Computed values

Formula, Symmetry, Case, Theory, Result, experimental value
lutetium hafnium nitride (Lu3Hf2N4), R-3m, -, r2SCAN meta-GGA, E_form -1.8 eV per atom, -
lanthanum oxytelluride, I4/mmm, start: r²SCAN, GW (G₀W₀@r²SCAN), calculated bandgap 3.3 eV, -
TaPt5Si, P4/mmm, "neutral Pt vacancy, Pt-rich", r2SCAN meta-GGA, defect formation energy 1.2 eV, -
lithium copper aluminum oxide (Li15CuAl16O32), R-3m, -, HSE06 hybrid DFT, calculated bandgap 5.0 eV, -
germanium(IV) sulfide, R-3m, -, r²SCAN+rVV10, volumetric mass density 3.10 g/cm3; E_hull (compound itself excluded from the hull) 167 meV atom⁻¹; E_coh 3.64 eV per atom, "GeS2 (phase not stated): density 2.94 g/cm³ (287 K), cohesive energy 3.63 eV per atom (heats of formation)"
MnNi2Pt3 intermetallic, Cmmm, -, r2SCAN meta-GGA, magnetic moment per atom 1.1 μ_B/atom, -
MgZnSiO4, Pnma, -, HSEsol, volume per atom 10 A^3/atom, -
HfNi4Cu intermetallic, P6_3mc, -, r2SCAN meta-GGA, volume per atom 12 A^3/atom, -